DFT results

Within PBE+SOC, Ag3Zn (space group #221) (fixed Hg3Zn cell) (remark: doubtful) is found to have a Fermi-surface average of v_F of 10.40 10⁵ m/s.
L12 PdCu3 (space group Pm-3m) was studied in DFT (PBEsol) (remark: doubtful), where its Fermi-surface average of v_F equals 6.179 10⁵ m/s.
HfZrN2 (space group P-6m2) (+0.8% biaxial strain in the (0001) plane) was studied in TPSS (remark: doubtful), where its Fermi-surface average of v_F equals 4.846 10⁵ m/s.
L11 NiCu (-1% biaxial strain parallel to (0001)) was studied in DFT-LDA, where its Fermi-surface average of v_F equals 3.696 10⁵ m/s and its maximum spin magnetic moment on a single atom equals 0.000 Bohr magnetons.
Within DFT (PBEsol), ordered Ta0.5Nb0.5As0.5P0.5 (space group #44) (+2.4% biaxial strain parallel to (001)) (remark: doubtful) is found to have a Fermi-surface average of v_F of 3.190 10⁵ m/s.
Within DFT (r2SCAN), IrAl3 (space group #166) (ε_[1-100] = -1.6%, uniaxial) (remark: doubtful) is found to have a Fermi-surface average of v_F of 6.778 10⁵ m/s.
Sn3Sb (space group Pmmm) was studied in DFT-LDA (remark: doubtful), where its Fermi-surface average of v_F equals 9.411 10⁵ m/s.
Within DFT (r2SCAN), BaGd (space group Pm-3m) (-2% biaxial strain in the (001) plane) is found to have a Fermi-surface average of v_F of 3.893 10⁵ m/s and a maximum spin magnetic moment on a single atom of 7.067 Bohr magnetons.
Within optB88-vdW, ordered AlAs0.5P0.5 (space group #44) (remark: doubtful) is found to have a Fermi-surface average of v_F of 8.916 10⁵ m/s.
PdPtPI (space group #156) (fixed PdPtAsI cell) was studied in LAK (remark: doubtful), where its Fermi-surface average of v_F equals 3.313 10⁵ m/s.
Mo2RhPt (space group #25) (-1.6% biaxial strain parallel to (100)) was studied in DFT (PBEsol) (remark: doubtful), where its Fermi-surface average of v_F equals 4.245 10⁵ m/s.
Within DFT (r2SCAN), L12 Au3Ni (space group #221) is found to have a Fermi-surface average of v_F of 4.933 10⁵ m/s.
Within PBE+D3(BJ), NaSb (space group #194) (remark: doubtful) is found to have a Fermi-surface average of v_F of 3.771 10⁵ m/s.
AuCd (space group #187) was studied in PBEsol+SOC (remark: doubtful), where its Fermi-surface average of v_F equals 11.60 10⁵ m/s.
Within DFT (PBEsol), HfRuN2 (space group #156) (fixed HfNbN2 cell) is found to have a Fermi-surface average of v_F of 2.319 10⁵ m/s.
AlBNSb (space group #156) was studied in rev-vdW-DF2 (remark: doubtful), where its Fermi-surface average of v_F equals 9.095 10⁵ m/s.
hcp Co (space group #194) (+2% biaxial strain parallel to (0001)) was studied in DFT (PBE) (remark: doubtful), where its Fermi-surface average of v_F equals 3.426 10⁵ m/s.
Within DFT (PBEsol), A7 Sb (at 6 GPa) is found to have a Fermi-surface average of v_F of 6.875 10⁵ m/s.
ordered TiSi0.5Ge0.5 (space group #10) (ε_[100] = -2.4%, uniaxial) was studied in DFT (PBE) (remark: doubtful), where its Fermi-surface average of v_F equals 3.411 10⁵ m/s.
ordered Zr0.5Ti0.5Ge (space group #166) (uniaxially strained by +1.6% along [0001], zero transverse strain) was studied in DFT-LDA (remark: doubtful), where its Fermi-surface average of v_F equals 3.651 10⁵ m/s.
Within DFT (PBEsol), NiSe (space group #131) (ε_[001] = +3%, uniaxial) is found to have a Fermi-surface average of v_F of 1.988 10⁵ m/s, an E_strain of 4.419 meV per atom and a longitudinal stress in uniaxial tension (+) or compression (−) of 2.305 GPa.
Within DFT-LDA, ZrN (space group Fm-3m) (on the lattice of NbN) (remark: doubtful) is found to have a Fermi-surface average of v_F of 11.62 10⁵ m/s.
Within DFT (r2SCAN), LiInBiCl (space group #187) is found to have a Fermi-surface average of v_F of 3.317 10⁵ m/s.
RhMn (space group Pm-3m) was studied in DFT (PBEsol) (remark: doubtful), where its Fermi-surface average of v_F equals 3.574 10⁵ m/s.
AlW3 (space group #225) was studied in DFT-LDA (remark: doubtful), where its Fermi-surface average of v_F equals 4.752 10⁵ m/s.
Within DFT (PBE), Ag (space group Im-3m) is found to have a Fermi-surface average of v_F of 13.68 10⁵ m/s, a C11 of 83.32 GPa, a C12 of 91.26 GPa and a C44 of 57.23 GPa.
NiMgZn2 (space group #123) was studied in DFT-LDA (remark: doubtful), where its Fermi-surface average of v_F equals 7.048 10⁵ m/s.
CoAl3 (space group #123) was studied in DFT (PBEsol) (remark: doubtful), where its Fermi-surface average of v_F equals 5.752 10⁵ m/s.
Within PBE+D3(BJ), L10 AuCu (remark: doubtful) is found to have a Fermi-surface average of v_F of 10.85 10⁵ m/s.
LaPb3 (space group #221) (fixed LaIn3 cell) was studied in DFT-LDA (remark: doubtful), where its Fermi-surface average of v_F equals 5.860 10⁵ m/s.
hcp Au was studied in DFT (PBE), where its Fermi-surface average of v_F equals 12.45 10⁵ m/s, its modulus of rigidity (Hill average) equals 22.94 GPa and its Young's modulus (Voigt–Reuss–Hill average) equals 65.19 GPa. In the lab, Au (Fm-3m) shows a shear modulus of 28 GPa (hard) and a Young's modulus of 78 GPa (isotropic).
CuPt (space group P-6m2) (on the lattice of NiPt) was studied in DFT (PBEsol), where its Fermi-surface average of v_F equals 7.236 10⁵ m/s.